Compound  Space group  System  Method  Remark  Electron effective mass [electron masses]
Ba2SnTiO6  P4/mmm  at 4 GPa  r²SCAN  doubtful  0.71
orthorhombic Cr1 Na2 O4  Cmcm, No. 63  -  PBE+U  doubtful  3.42